Computed values

With DFT-PBEsol, we obtain for anti-site disordering in tetragonal zirconium trialuminide (Al<sub>3</sub>Zr) in I4/mmm, #139 (D0₂₃-type, degree of long-range order 0.90 on a scale from 0 (random) to 1 (ordered)) a typical d<sub>NN</sub>(Zr–Zr) of 3.95 angstrom, a typical d<sub>NN</sub>(Zr→Al) of 2.82 angstrom and a typical d<sub>NN</sub>(Al–Al) of 2.81 angstrom.